Computed values

| Formula | Case | Method | ⁶⁹Ga quadrupolar coupling constant CQ [MHz] | Voronoi spin population of the atom [electrons] |
|---|---|---|---|---|
| alpha-gallium(III) nitride | boron–vacancy defect pair (B_{Ga}–V_{Ga}), charge -1, spin 1, about C1 symmetry, nucleus: Ga with 4 N at 1.92 to 1.99 Å, 3.62 Å from the atom with the most spin | DD-PBE0 on HSE06 geometries | 16.6 | -0.005 |